Calculated properties

Calculations on VF3 in C2/c with r²SCAN+U yield an enthalpy of formation of -3.19 eV per atom. Measurements on VF3 (R-3c) find a formation enthalpy of -1297 kJ/mol (298.15 K).
Calculations on Sr6N3H2Br in P-3m1 with r²SCAN + SOC yield a valence-band spin splitting Δv of 0.00 meV, a valence-band linear Rashba/Dresselhaus spin-splitting coefficient of 0.00 eV Å, a conduction band spin-splitting energy of 0.00 meV and a coefficient α of the linear-in-k spin splitting in the conduction band of 0.00 eV Å.
With r2SCAN, we obtain for K3PrSb2O6 in P-3m1 an ab-plane effective electron mass of 0.74 m₀ and a c-axis electron effective mass of 1.2 m₀.
Calculations on NaIF4 in I4/mcm with r2SCAN yield a splitting of the top two valence bands of 0.00 eV.
With r2SCAN, we obtain for Al3CuRhCoHf3 in P-6 a local magnetic moment on Hf of -0.05 μB, a local magnetic moment on Co of 0.90 μB and a local magnetic moment on Rh of -0.09 μB.
With r2SCAN, we obtain for Pd8Sb2Se in C2/m a perceptual lightness L* of 75, a color coordinate a* of 2, a b* value of 3 and a CIE 1976 a,b chroma of 4.
Calculations on NH4AuI3 in P-1 with r²SCAN+rVV10 yield an average N Bader charge of -1.15 e, an average H Bader charge of 0.48 e, an average Au Bader charge of 0.11 e and an average I Bader charge of -0.29 e.
With r2SCAN, we obtain for V2YGe2 in I4/mmm a ħω_p of 2.90 eV, a Fermi-surface rms average of vF of 3.68 ×10⁵ m/s, a product of electrical resistivity ρ and carrier mean free path λ of 22.7 ×10⁻¹⁶ Ω m², a lowest plasma frequency ωp of 1.33 eV, a highest plasma frequency ωp in any direction of 3.43 eV and a ρ0λ along the best axis of 16.8 ×10⁻¹⁶ Ω m².
With r2SCAN, we obtain for Al2Pd2La in P4/nmm an interband contribution to ε2 at 3 eV of 5.2 and an interband contribution to ε2 at 5 eV of 6.1.
Calculations on Ni8V2B in Immm with r2SCAN yield a net spin moment of 0.03 Bohr magnetons per atom.
Calculations on Ga9Ag3Sr in C2/m with r2SCAN yield an average Bader volume per Sr atom of 19.0 Å3, an average Bader volume per Ag atom of 19.4 Å3 and an average Bader volume per Ga atom of 18.7 Å3.
Calculations on PbBi2Fe2TiO9 in Cmm2 with r²SCAN+U yield an average Bader volume per Pb atom of 20.9 Å3, an average Bader volume per Bi atom of 18.5 Å3, an average Bader volume per Fe atom of 8.5 Å3, an average Bader volume per Ti atom of 7.4 Å3 and an average Bader volume per O atom of 13.2 Å3.